DFT results

Within r²SCAN+rVV10, the band of the symmetric Hf-O stretch of OH bonded to two Hf (mixed with the bend of OH bonded to two Hf; Hf-O stretch of OH bonded to two Hf; 2 modes per cell) at the reacting site after the step O-H* + HfBr4 → O-HfBr3* + HBr on OH-covered monoclinic HfO₂(-111) (2.3 terminal OH nm⁻², 2.3 bridging OH nm⁻²) (1.3 nm² surface cell) (remark: such values missed their lab check in r2SCAN+rVV10; the product may have lower forms; less sure, as it couples to atoms that were held) is found to have a harmonic vibrational frequency (intensity-weighted average) of 488 cm⁻¹ and a harmonic vibrational frequency upon H-to-D isotopic substitution of 438 cm⁻¹.